Simulation summary

[hybrid DFT (HSE06)] orthorhombic Si2ON2 (disilicon dinitride oxide) (Cmc2_1), substitutional Cu on the Si site (remark: less sure for a partly filled d or f shell; the host's gap may be too narrow; this method missed its lab check): (1+/0) thermodynamic transition level above the valence band edge = 0.57 eV, (1+/0) thermodynamic transition level below the conduction band edge = 6.02 eV, (0/1-) thermodynamic transition level above the valence band edge = 1.14 eV, (0/1-) thermodynamic transition level below the conduction band edge = 5.46 eV, (1-/2-) thermodynamic transition level above the valence band edge = 2.61 eV, (1-/2-) thermodynamic transition level below the conduction band edge = 3.99 eV
[transition-state theory with Eckart tunneling on ωB97M-V//ωB97X-D3(BJ)] gas-phase reaction WF6 + HCl → WClF5 + HF (remark: this method missed its lab check on rates; part of the path wasn't followed, so the barrier may be higher): log₁₀ of the second-order rate constant (cm³ molecule⁻¹ s⁻¹) in the infinite-pressure limit at 100 °C = -28.0, log₁₀ of the second-order rate constant (cm³ molecule⁻¹ s⁻¹) in the infinite-pressure limit at 200 °C = -24.7, log₁₀ of the second-order rate constant (cm³ molecule⁻¹ s⁻¹) in the infinite-pressure limit at 300 °C = -22.6, log₁₀ of the second-order rate constant (cm³ molecule⁻¹ s⁻¹) in the infinite-pressure limit at 400 °C = -21.1
[HSE06//r2SCAN+rVV10] restructured bare (001) surface of monoclinic HfO2 following uptake of 8.5 HBr per nm², reaction HBr(g) → HBr(surface, split or whole), A = 1.05 nm² per surface cell (remark: not checked against measurements; a rebuilt layer, which a real surface needn't reach): coverage-averaged reaction energy, 0 → this coverage = -1.12 eV, avg. reaction energy, initial coverage 5.7 nm⁻², final coverage as stated = -0.44 eV
[rev-vdW-DF2//r2SCAN+rVV10] TiN(100) + 8.4 F/nm² (adsorbed on the bare surface), removal of one surface atom as TiF(g), A = 0.71 nm² per surface cell (remark: not checked against measurements; an upper bound): energy of removal at the most favourable site found, using surface ligands where any are needed = 7.71 eV